HSE06 on r2SCAN geometries gives cubic BN (F-43m) with Zn on 3.12% of the B sites (2.7×10²¹ cm⁻³) (periodic array of neutral dopants, at the undoped r2SCAN lattice, no spin-orbit coupling) (remark: not checked against measurements) a computed bandgap of the undoped material of 5.785 eV.
LAK on r2SCAN geometries gives 3C-SiC:Cd (F-43m, 1.56% of Si sites, [Cd] = 7.6×10²⁰ cm⁻³) (periodic neutral impurities, r2SCAN lattice of the undoped host, spin-orbit coupling neglected) (remark: not checked against measurements) a computed bandgap of the undoped material of 2.134 eV.
HSE06 on r2SCAN geometries gives magnesium-doped BP (F-43m) with a dopant concentration of 6.7×10²⁰ atoms/cm³ (1.56% of the boron replaced) (periodic neutral impurities, r2SCAN lattice of the undoped host, spin-orbit coupling neglected) (remark: not checked against measurements) a computed bandgap of the undoped material of 1.963 eV.
LAK on r2SCAN geometries gives anatase TiO2 (I41/amd) with F/(F+O) = 0.781% (4.6×10²⁰ cm⁻³) (periodic neutral impurities, r2SCAN lattice of the undoped host, spin-orbit coupling neglected) (remark: not checked against measurements) a computed bandgap of the undoped material of 2.740 eV.
TASK on r2SCAN geometries predicts that 3C-SiC:O (F-43m, 1.56% of Si sites, [O] = 7.6×10²⁰ cm⁻³) (host at its undoped r2SCAN lattice constants, regularly spaced neutral dopants with local mm2 symmetry, without spin-orbit effects) (remark: not checked against measurements) has a computed bandgap of the undoped material of 1.990 eV.
LAK on r2SCAN geometries predicts that 4H-SiC (P63mc) with Tl on 2.78% of the Si sites (1.3×10²¹ cm⁻³) (periodic array of neutral dopants, site beside 4 C (hexagonal), at the undoped r2SCAN lattice, site symmetry 3m, no spin-orbit coupling) (remark: not checked against measurements) has a computed bandgap of the undoped material of 3.008 eV.
r2SCAN predicts that heavily yttrium-doped GaN (P63mc, 6.25% of the gallium replaced, 2.7×10²¹ dopant atoms/cm³) (periodic neutral impurities, r2SCAN lattice of the undoped host, spin-orbit coupling neglected) (remark: not checked against measurements) has a computed bandgap of the undoped material of 2.327 eV and a computed occupied–unoccupied gap of the doped cell on the sampled k-grid of 2.477 eV.
r2SCAN gives α-Ga2O3 (R-3c) with 1.04 at.% of the O sublattice occupied by Cl (6.5×10^20 cm^-3) (periodic neutral impurities, r2SCAN lattice of the undoped host, spin-orbit coupling neglected) (remark: not checked against measurements) a computed bandgap of the undoped material of 3.513 eV.
HSE06 on r2SCAN+rVV10 geometries gives 2H-MoS2:Sb (P63/mmc, 6.25% S-site substitution, [Sb] = 2.3×10²¹ cm⁻³) (bulk layered structure, periodically repeated neutral impurities, r2SCAN+rVV10 lattice of the pure host, spin-orbit coupling not included) (remark: not checked against measurements) a computed bandgap of the undoped material of 1.489 eV.
LAK on r2SCAN geometries gives heavily Sn-doped InAlP2 (P-4m2) with 6.25% substitution on the Al sublattice (6.8×10²⁰ cm⁻³) (atomically ordered alloy, neutral dopants on a regular lattice, r2SCAN cell of the dopant-free crystal, SOC off) (remark: not checked against measurements) a computed bandgap of the undoped material of 2.322 eV.
LAK on r2SCAN geometries gives α-Ga2O3 (R-3c) with 1.56 at.% of the Ga sublattice occupied by Hf (6.5×10^20 cm^-3) (periodic neutral impurities, r2SCAN lattice of the undoped host, spin-orbit coupling neglected) (remark: not checked against measurements) a computed bandgap of the undoped material of 3.834 eV.
TASK on r2SCAN geometries gives Ge-substituted cubic BN (F-43m) ([Ge] = 2.7×10²¹ cm⁻³, 3.12% of B sites) (periodic neutral impurities, r2SCAN lattice of the undoped host, spin-orbit coupling neglected) (remark: not checked against measurements) a computed bandgap of the undoped material of 5.444 eV.
HSE06 on r2SCAN geometries gives heavily molybdenum-doped ZnO (P63mc, 6.25% of the zinc replaced, 2.6×10²¹ dopant atoms/cm³) (periodic neutral dopants, r2SCAN lattice of the undoped material, dopant site symmetry m, SOC not included) (remark: not checked against measurements) a computed bandgap of the undoped material of 2.514 eV.
TASK on r2SCAN geometries predicts that silicon-doped AlSb (F-43m) with a dopant concentration of 2.7×10²⁰ atoms/cm³ (1.56% of the antimony replaced) (regular array of uncharged dopant atoms, r2SCAN+rVV10-optimized cell of the undoped host, spin-orbit effects omitted) (remark: not checked against measurements) has a computed bandgap of the undoped material of 2.083 eV.
TASK on r2SCAN geometries gives thallium-doped InP (F-43m) with a dopant concentration of 3.1×10²⁰ atoms/cm³ (1.56% of the indium replaced) (regular array of uncharged dopant atoms, r2SCAN+rVV10-optimized cell of the undoped host, spin-orbit effects omitted) (remark: not checked against measurements) a computed bandgap of the undoped material of 1.814 eV and a computed occupied–unoccupied gap of the doped cell on the sampled k-grid of 1.756 eV.
LAK on r2SCAN geometries gives GaSb (F-43m) with 6.25% of the Sb atoms replaced by S (1.1×10²¹ cm⁻³) (regular array of uncharged dopant atoms, r2SCAN+rVV10-optimized cell of the undoped host, spin-orbit effects omitted) (remark: not checked against measurements) a computed bandgap of the undoped material of 0.754 eV.
LAK on r2SCAN geometries gives chlorine-doped InP (F-43m) with a dopant concentration of 6.1×10²⁰ atoms/cm³ (3.12% of the phosphorus replaced) (periodic array of neutral dopants, at the undoped r2SCAN+rVV10 lattice, site symmetry m, no spin-orbit coupling) (remark: not checked against measurements) a computed bandgap of the undoped material of 1.599 eV.
LAK on r2SCAN geometries predicts that Nb-doped InGaZnO4 (R3m, 4% of Ga sites, 4.9×10²⁰ cm⁻³) (host crystal with unmixed Ga and Zn layers at its undoped r2SCAN lattice constants, regularly spaced neutral dopants on sites with mirror symmetry only, without spin-orbit effects) (remark: not checked against measurements) has a computed bandgap of the undoped material of 1.980 eV.
HSE06 on r2SCAN geometries predicts that Si3Ge (P-4m2) with Sn on 1.04% of the Si sites (3.8×10²⁰ cm⁻³) (ordered alloy, periodic array of neutral dopants, site beside 2 Si and 2 Ge, at the undoped r2SCAN lattice, site symmetry mm2, no spin-orbit coupling) (remark: not checked against measurements) has a computed bandgap of the undoped material of 0.905 eV.
r2SCAN predicts that heavily tellurium-doped AlN (P63mc, 6.25% of the nitrogen replaced, 3.0×10²¹ dopant atoms/cm³) (periodic neutral impurities, r2SCAN lattice of the undoped host, spin-orbit coupling neglected) (remark: not checked against measurements) has a computed bandgap of the undoped material of 4.882 eV.
HSE06 on r2SCAN+rVV10 geometries predicts that 2H-MoTe2:F (P63/mmc, 6.25% Te-site substitution, [F] = 1.6×10²¹ cm⁻³) (bulk layered, fixed cell of the undoped crystal (r2SCAN+rVV10), periodic neutral dopants, 3m site, SOC excluded) (remark: not checked against measurements) has a computed bandgap of the undoped material of 1.180 eV.
LAK on r2SCAN geometries gives 4H-SiC (P63mc) with Se on 6.25% of the Si sites (3.0×10²¹ cm⁻³) (periodic array of neutral dopants, site beside 4 C (quasi-cubic), at the undoped r2SCAN lattice, site symmetry m, no spin-orbit coupling) (remark: not checked against measurements) a computed bandgap of the undoped material of 3.008 eV.